Sc4P3 (scandium phosphide) (space group I-43d, no. 220) / DFT-r2SCAN / volume: 18 Å³/atom
Zr2Pd2Al (space group P4/mbm) / DFT-r2SCAN / mean interband ε2 from 800 to 2500 nm: 37
AgAlSe2 (space group P3m1) / DFT-r2SCAN / mean Bader basin volume (Ag): 22.9 Å³ / mean Bader basin volume (Al): 5.6 Å³ / mean Bader basin volume (Se): 28.6 Å³
GdNpO4 (gadolinium neptunium oxide) (space group P4/mmm, no. 123) / r2SCAN+U / site moments (Gd): 6.87 μB / site moments (Np): 1.94 μB / site moments (O): -0.05 μB
Pt7ZnSi2 (platinum zinc silicide) (space group I4/mmm, no. 139) / DFT-r2SCAN / absorption of a small sphere in water (400 to 700 nm): 15 μm²/μm³ / absorption of a small sphere in water (700 to 1350 nm): 3.8 μm²/μm³
PaHCl2 (space group P63/mmc, no. 194) / r2SCAN+rVV10 / sunlight absorbed by an opaque piece: 75 % / daylight through a 10 nm film: 93 % / width of hyperbolic range: 0.07 eV / mean interband ε2 from 800 to 2500 nm: 9.7
Hf2TiZn3 (space group P4/mmm) / DFT-r2SCAN (remark: metallic, and in good metals electrons carry most of the heat) / bulk over shear modulus: 2.25 / longitudinal sound speed: 4.49 km/s / transverse sound speed: 2.37 km/s / mean sound speed: 2.65 km/s / Debye temperature: 308 K / minimum lattice thermal conductivity: 0.78 W/(m K)
NdGdZn2As2O2 (space group P4mm, no. 99) / DFT-r2SCAN / net moment without the 4f moments of Nd: 0.00 μB per formula unit
Nb4CoAs (niobium cobalt arsenide) (space group P4/mcc, no. 124) / DFT-r2SCAN / quadrupole coupling size (Co): 51.0 MHz / highest NQR line (Co): 10.9 MHz / field gradient Vzz (As): 17.4 ×10²¹ V/m² / field gradient's asymmetry (As): 0.00 / quadrupole coupling size (As): 131 MHz / highest NQR line (As): 65.3 MHz
RbMgPO4 (space group Pna21) / DFT-r2SCAN / energy above hull: 0.0 meV/atom / cohesive energy: 5.17 eV/atom / density: 3.06 g/cm³
NbRhIn (space group Immm) / DFT-r2SCAN / width of hyperbolic range: 0.00 eV / mean interband ε2 from 800 to 2500 nm: 40
NaBa3RuO6 (sodium barium ruthenium oxide) (space group R-3c, no. 167) / DFT-r2SCAN / distance to the next valence band of its spin: 0.00 eV
WFe3Pd12 (space group P4/mmm) / DFT-r2SCAN / states at the Fermi level: 0.38 per eV per atom
Ca6PdIn3 intermetallic (space group P21/m, no. 11) / DFT-r2SCAN / field gradient Vzz (Pd): 2.96 ×10²¹ V/m² / field gradient's asymmetry (Pd): 0.98 / quadrupole coupling size (Pd): 47.2 MHz / highest NQR line (Pd): 12.5 MHz
Ba2GdBiO6 (barium gadolinium bismuth oxide) (space group C2/m, no. 12) / DFT-r2SCAN / volume: 16 Å³/atom
L12 HfPt3 / DFT-r2SCAN (remark: metallic, and in good metals electrons carry most of the heat) / electronic thermal conductivity by Wiedemann Franz at 300 K: 99 W/(m K) / bulk over shear modulus: 2.11 / longitudinal sound speed: 4.57 km/s / transverse sound speed: 2.46 km/s / mean sound speed: 2.75 km/s / Debye temperature: 324 K / minimum lattice thermal conductivity: 0.83 W/(m K)
TlBa2PuF8 (thallium barium plutonium fluoride) (space group I-4m2, no. 119) / r2SCAN+U / site moments (Pu): 4.49 μB
Ir4Ge5 (iridium germanide) (space group P-4c2, no. 116) / DFT-r2SCAN / mean electron mass: 0.60 m_e
CuCoTeO6 (space group Pc) / r2SCAN+U / quadrupole coupling size (Co): 20.1 MHz / highest NQR line (Co): 4.28 MHz / field gradient Vzz (Te): -4.41 ×10²¹ V/m² / field gradient's asymmetry (Te): 0.08
Ba2RhCuGa6 (space group R-3m) / DFT-r2SCAN / states at the Fermi level per eV per atom of its element (Ba 5d): 0.36 / states at the Fermi level per eV per atom of its element (Rh 4d): 0.59 / states at the Fermi level per eV per atom of its element (Cu 3d): 0.13 / states at the Fermi level per eV per atom of its element (Ga 4s): 0.063 / states at the Fermi level per eV per atom of its element (Ga 4p): 0.35
TiVTc2 (space group Fm-3m) / DFT-r2SCAN / absorption of a small sphere in water (400 to 700 nm): 8.4 μm²/μm³ / absorption of a small sphere in water (700 to 1350 nm): 3.8 μm²/μm³
C14H12N2O10Pd (space group P-1, no. 2) / r2SCAN+rVV10 / mean Bader basin volume (N): 11.6 Å³ / mean Bader basin volume (H): 3.8 Å³ / mean Bader basin volume (Pd): 19.8 Å³ / mean Bader basin volume (C): 8.2 Å³ / mean Bader basin volume (O): 17.0 Å³
BaB2C2 (space group P4/mbm) / DFT-r2SCAN / states at the Fermi level: 0.043 per eV per atom
Ca2MgPt4Zn3 intermetallic (space group P-4m2, no. 115) / DFT-r2SCAN / colour CIELAB (L*): 84 / colour CIELAB (a*): -2 / colour CIELAB (b*): 9 / colour CIELAB (C*): 10